## Rh3Sc2Ge5(010) (C2/c)
GGA-PBEsol results
WF: 4.55 eV

## Cu2RhZr(101) (Pmmn)
r2SCAN+rVV10 results
WF: 3.52 eV